La2SnTe3 (space group Pccm, no. 49)
functional: HSEsol
ΔHf: -1.48 eV atom⁻¹

NBr3Cl2 (space group R3m, no. 160)
functional: r²SCAN+D3
ΔHf: 0.30 eV atom⁻¹

Sr7Co2O10 (space group Imm2)
functional: r2SCAN
ΔHf: -2.55 eV atom⁻¹

Zr6H7 (space group R3m, no. 160)
functional: r2SCAN
ΔHf: -0.41 eV atom⁻¹

CoCrF6 (space group P21/c, no. 14)
functional: r²SCAN+U
ΔHf: -2.59 eV atom⁻¹

Mg3WO6 (space group R3, no. 146)
functional: r2SCAN
ΔHf: -2.76 eV atom⁻¹

BaW3N6 (space group P63/m, no. 176)
functional: r2SCAN
ΔHf: -0.53 eV atom⁻¹

B2 RbCl
functional: HSE06
ΔHf: -2.02 eV atom⁻¹
measured: RbCl (Fm-3m): formation enthalpy = -105.94 kcal/mol

La2FeGaO6 (space group P21/c)
functional: r²SCAN+U
ΔHf: -2.94 eV atom⁻¹

NaAuSb (space group Pnma)
functional: r2SCAN
ΔHf: -0.41 eV atom⁻¹

Ba2MnSbO6 (space group R-3m, no. 166)
functional: PBE+U
ΔHf: -2.43 eV atom⁻¹

BP (space group P-6m2, no. 187)
functional: r2SCAN
ΔHf: -0.09 eV atom⁻¹
measured: BP (cubic, F-43m): formation enthalpy = -27.6 kcal/mol (298 K)

EuPdSb (space group Pnma, no. 62)
functional: PBE
ΔHf: -0.99 eV atom⁻¹

CdHfF6 (space group R-3)
functional: r²SCAN+U
ΔHf: -3.48 eV atom⁻¹

MoCrBH (space group P4/mbm), no spin
functional: r2SCAN
ΔHf: -0.12 eV atom⁻¹

SrBeF4 (space group P4/nbm, no. 125)
functional: PBE
ΔHf: -3.58 eV atom⁻¹

CrP2O7 (space group P21, no. 4)
functional: r2SCAN
ΔHf: -2.25 eV atom⁻¹

MnFe4Si3 (space group Im-3m, no. 229)
functional: r2SCAN
ΔHf: -0.25 eV atom⁻¹

HfFeAs (space group Pnma, no. 62)
functional: r2SCAN
ΔHf: -0.66 eV atom⁻¹

NH4FeCl3 (space group Cm)
functional: r2SCAN
ΔHf: -0.81 eV atom⁻¹

CsAs4O6F (space group P1, no. 1)
functional: rev-vdW-DF2
ΔHf: -1.49 eV atom⁻¹

HfRe2B2C (space group P4/mmm)
functional: r2SCAN
ΔHf: -0.03 eV atom⁻¹

RbAs3O4Cl2 (space group P1, no. 1)
functional: r²SCANh
ΔHf: -1.38 eV atom⁻¹

TlC3F (space group P-3m1, no. 164)
functional: r²SCAN+rVV10
ΔHf: -0.71 eV atom⁻¹

AgCuF3 (space group P-1)
functional: r2SCAN
ΔHf: -1.58 eV atom⁻¹

RbNaTe (space group P63/mmc, no. 194)
functional: r2SCAN
ΔHf: -1.17 eV atom⁻¹

Ti3Pt3Al2 (space group R-3m, no. 166)
functional: r2SCAN
ΔHf: -0.89 eV atom⁻¹

SrBi2O4 (space group C2/m, no. 12)
functional: r²SCAN+rVV10
ΔHf: -1.90 eV atom⁻¹

MgCl2 (space group Pa-3, no. 205)
functional: vdW-DF-cx
ΔHf: -1.96 eV atom⁻¹
measured: MgCl2 (chloromagnesite, R-3m): formation enthalpy = -2.2156 eV/atom

Cs2CdI4 (space group Cmc21, no. 36)
functional: r²SCAN+rVV10
ΔHf: -1.28 eV atom⁻¹

ThNi3Pt2 (space group Amm2, no. 38)
functional: r2SCAN
ΔHf: -0.65 eV atom⁻¹

Ti4NiP (space group P4/mcc, no. 124)
functional: r2SCAN
ΔHf: -0.65 eV atom⁻¹